1. baddeleyite-type hafnium dioxide, Ru in an interstitial position, charge +2, spin 1, about Ci symmetry, nucleus: O with 4 Hf at 2.18 to 2.29 Å, 2.64 Å from the atom with the most spin, mean of 2 alike: DFT-HSE06 (remark: the ground state is unsure) oxygen-17 hyperfine interaction tensor eigenvalue closest to zero -16.4 MHz, ¹⁷O A-tensor eigenvalue of intermediate magnitude -16.6 MHz, ¹⁷O HFC principal value Aii (greatest in magnitude) -31.6 MHz, core spin-polarisation contribution to A_iso(¹⁷O) 3.82 MHz
2. hydroxyl-covered wurtzite-type ZnO(0001) bearing 5.6 bridge-bonded OH groups per square nanometer, surface Zn atom (bonded to 3 O, and to N of the adsorbate; 0.7 Å below the adsorbate-free surface's top heavy atom) beside the adsorbed product of the step O-H* + Hf(NMe2)4 → O-Hf(NMe2)3* + HNMe2, surface coverage 0.92 nm⁻²: r²SCAN+rVV10 (remark: the slab has an unscreened polarization field; the product may have lower forms) length of the shortest zinc–oxygen bond 2.11 Å, largest bond length d(Zn–O) 2.23 Å, substrate–adsorbate bond distance d(Zn–N) 2.20 Å
3. gas-phase dissociation GeH2(NMe2)2⁺ → GeH(NMe2)2 + H⁺: ωB97M-V//ωB97X-D3(BJ) (remark: not checked against measurements) reaction energy for dissociation at 0 K 9.43 eV
4. the gas-phase dissociative ionization e⁻ + CCl4 → CCl3 + Cl⁺ + 2 e⁻: ωB97M-V//ωB97X-D3(BJ) thermodynamic threshold energy at 0 K 15.91 eV
5. Si₃Ge (space group P-4m2) with 12.5% of the Ge atoms replaced by Sb (1.5×10²¹ cm⁻³), ordered alloy phase, periodic dopants in the neutral charge state, undoped r2SCAN lattice vectors, spin-orbit effects omitted: DFT-r2SCAN (remark: the same calculation in HSE06 missed its lab check) optical effective mass for the same electron doping modeled by a rigid Fermi-level shift in the undoped host 0.461 m_0, unscreened plasmon energy of the undoped host at matched electron density in the rigid-band approximation (RBA) 2.12 eV
6. OH-terminated amorphous InGaZnO₄ (6.9 OH nm⁻²), O atom (bonded to 2 O) of intact adsorbed O3, surface coverage 0.86 nm⁻²: r²SCAN on r²SCAN+rVV10 geometries (remark: one small patch, and a learned potential made the glass; the surface is metastable, as it has a lower form; a bond of the surface opens; less sure, as electrons probably drifted into a level that the hole pulls down) QTAIM charge of O in the presence of the core hole, including the hole's charge 0.02 e, Bader electrons gained by the adsorbate upon core-hole creation (overestimates the charge transfer) 0.43
7. dissociation of aqueous [Ag(HSO₄)(H₂O)₃] into H⁺ and [Ag(SO₄)(H₂O)₃]⁻, ligand, in any protonation state: sulfate: LC-ωPBE-D3(BJ)/SMD//B3LYP-D4 with no outer waters and a literature proton hydration energy (remark: the same calculation in ωB97M-V/SMD missed its lab check; the method's mean absolute error on like measurements is 4.1 log units; a structure keeps a stray imaginary mode) ionisation constant pKa at 25 °C 3.1
8. gaseous GeI3: ωB97M-V//PBE0-D3(BJ) spin multiplicity of the ground state 2
9. hydrolysis of the Si–O bond of Si(CH₃)₂(OH)-OSi(OH)₃ (a low-k organosilicate cluster model) in aqueous solution, associative mechanism in pure water, 3 extra explicit H2O, alternative to the lowest-energy path found: PBE0-D3(BJ)/SMD//B3LYP-D4 (remark: this method missed its lab check) Gibbs energy of activation at 25 °C taken as the largest increase from the reactants or any preceding minimum 130.2 kJ mol⁻¹
10. diamond cubic silicon, substitutional Ga, defects of charge -1 at 1×10²⁰ cm⁻³, 300 K, single-mode relaxation time approximation, no scattering by free electrons or holes: r²SCAN + T-matrix and Boltzmann transport (remark: this method missed its lab check on dopants that give free carriers) cut-off frequency below which phonon modes account for 50% of the lattice heat conduction 1.7 THz, phonon MFP at 50% thermal conductivity accumulation 1400 nm
11. a-In–Ga–Zn–O with cation ratio In:Ga:Zn = 1:1:2, Ga atom (bonded to 5 O; 3.02 Å from the defect) at interstitial H (charge +1; as a hydroxyl; nearest metals Zn at 2.3 Å, Zn at 2.5 Å, Ga at 2.5 Å, In at 2.9 Å and Ga at 3.0 Å): DFT-r2SCAN (remark: such values missed their lab check; a learned potential made the glass) ⁷¹Ga quadrupolar coupling constant C_Q 23.3 MHz, quadrupolar asymmetry parameter ηQ 0.49
12. Al₂La (Fd-3m), La_Al-V_Al pair: PBEsol + transition-state theory with r²SCAN vibrations (remark: the same calculation in r2SCAN missed its lab check on diffusion in compounds) log10 Dd (Dd in cm²/s, diffusivity of the defect itself, T = 300 °C) -17.0
13. the gas-phase reaction InMe2(SMe) → InMe2 + SMe: a collision-limit estimate on r²SCAN-D4//PBE0-D3(BJ) (remark: not checked against measurements) log10 of the upper limit to the high-pressure-limit rate constant (s⁻¹) at 200 °C -13.9, log10 of the upper limit to the high-pressure-limit rate constant (s⁻¹) at 300 °C -8.3, log10 of the upper limit to the high-pressure-limit rate constant (s⁻¹) at 400 °C -4.3
14. a-In–Ga–Zn–O with cation ratio In:Ga:Zn = 5:1:3, In atom (bonded to 5 O; 3.92 Å from the defect) at an O vacancy (charge 0; the missing O was bonded to 3 In and 1 Zn; nearest metals In at 1.7 Å, In at 1.8 Å, In at 2.7 Å, Zn at 2.7 Å and In at 3.6 Å): LAK on r²SCAN geometries (remark: such values missed their lab check, which had only other elements; a learned potential made the glass) ¹¹⁵In quadrupolar coupling constant C_Q -121 MHz
15. SiOCH model surface of methylated a-SiO₂ (2.8 Si-CH₃/nm², 1.4 OH/nm²), reaction O-H* + Hf(MeCp)2Me(OMe) → O-Hf(MeCp)2(OMe)* + CH4 (Hf(MeCp)2Me(OMe) = methoxo(methyl)bis(methylcyclopentadienyl)hafnium), at a gas pressure of 10 Pa, in a 1.45 nm² simulation cell: transition-state theory on rev-vdW-DF2//r²SCAN+rVV10 (remark: this method missed its lab check on sticking probabilities; one patch of a glass that a learned potential made; the slab may have a lower form; with estimated vibrations) log10 of the net rate per site in s⁻¹ at 150 °C, ignoring competing reactions -1.2, log10 of the net rate per site in s⁻¹ at 250 °C, ignoring competing reactions -1.6, log10 of the net rate per site in s⁻¹ at 350 °C, ignoring competing reactions -1.8, log10 of the net rate per site in s⁻¹ at 450 °C, ignoring competing reactions -1.9
16. Σ33 (225)[1-10] symmetric tilt grain boundary in CsCl-type IrAl: DFT-r2SCAN smallest distance between two Al atoms 2.66 Å, nearest-neighbor Al-Ir distance (shortest) 2.40 Å, smallest distance between two Ir atoms 2.58 Å
17. reaction hfac* → CF2C(O)CHC(CF3)O* + F* on Al-terminated θ-CuAl2(001), hfac: hexafluoroacetylacetonate: r²SCAN+rVV10//rev-vdW-DF2 (remark: not checked against measurements; the surface itself rearranges) ΔE_rxn (species adsorbed separately) -1.78 eV
18. nitrogen vacancy near the Al₂O₃/GaN(0001) interface, at a depth of 1.5 Å in GaN, measured from interface 1 between its Ga face (0001) and Al₂O₃: TASK (remark: one site in one model; the defect moves or rebonds away from this site; includes a wider rearrangement of the stack; the same calculation in HSE06 missed its lab check) +3/+1 trap level above the GaN valence band edge 0.99 eV, +1/-1 trap level above the GaN valence band edge 2.84 eV
19. Zn_Si defect in the topmost plane of the Si-terminated (10-12) surface of NbSi₂: r²SCAN+rVV10 on rescaled rev-vdW-DF2 geometries (remark: the same calculation in rev-vdW-DF2 missed its lab check on pure metals) substitutional energy of Zn at the Si site (μ_Zn and μ_Si from the pure solids) 1.27 eV, segregation energy E_seg with respect to the same type of site at a depth of 4.1 Å (negative if this site is favoured) 0.12 eV
20. molybdenum (Mo) (Im-3m), freestanding 2.28-nm-thick (111)-oriented thin film, 25-layer slab: RPBE on rescaled r²SCAN geometries electronic density of states at the Fermi energy, N(EF) 0.695 states/(eV atom)
21. bare Rh(111), C atom (bonded to H and 2 C, and to Rh of the surface; one of 2 alike) of intact adsorbed pyrrole, coverage 1.01 per nm²: RPBE ΔSCF on r²SCAN+rVV10 geometries (remark: its lab check passed, but had no case like this) C 1s core-level binding energy relative to EF (calibrated against one experimental peak) 284.49 eV
22. aqueous Si–N bond cleavage in Si(NH₂)₂(OH)-NH₂ (Si3N4 cluster model) by H2O with the assistance of H₃PO₄, with 3 extra explicit water molecules and 1 M etchant, via an associative route: PBE0-D3(BJ)/SMD//B3LYP-D4 (remark: this method missed its lab check; the change with temperature is unreliable; ωB97M-V's Si-N barriers are far below those from measured etch rates) lg(k/s⁻¹) per bond from Eyring theory at 80 °C and c(etchant) = 1 mol/L 7.7, lg(k/s⁻¹) per bond from Eyring theory at 160 °C and c(etchant) = 1 mol/L 8.8
23. Fe_W + H adatom pair in a suspended 2H-WS₂ monolayer: DFT-HSE06 (remark: a hybrid suits the metal reservoir poorly; a lower bound, as the guest's own compounds aren't counted; not checked against measurements) neutral-state formation energy ΔHf (W-rich limit, Fe in equilibrium with bcc Fe and H with H₂ gas) 3.71 eV, neutral-state formation energy ΔHf (S-rich limit, Fe in equilibrium with bcc Fe and H with H₂ gas) 0.97 eV
24. gaseous InCl3(thf)⁺, doublet, cation of: trichloro(tetrahydrofuran)indium: ωB97X-D3(BJ) min. In-Cl distance (centre to ligand) 2.247 Å, longest In(center)–Cl(ligand) distance 2.397 Å, d(In–O) 2.102 Å, smallest Cl–In–Cl valence angle 68 degrees, largest ∠Cl–In–Cl 134 degrees, smallest angle subtended at indium by its chlorine and oxygen neighbours 102 degrees